When Sc on Ti's site in anatase TiO2 [I41/amd] (in its lowest form at each charge) is calculated with HSE06 (remark: an unsure charge correction; not checked against measurements), the hydrostatic strain-induced shift in formation energy for charge state q = -1 at ΔV/V = +1.5%, with E_F at the valence band maximum is -124 meV, the E_form(ε_biax = +2%) − E_form(ε_biax = 0), (001) plane, q = -1, E_F = E_V is -211 meV and the formation energy relative to the unstrained crystal at +1% strain under [100] uniaxial stress, charge -1, Fermi energy at the valence band edge is -41 meV.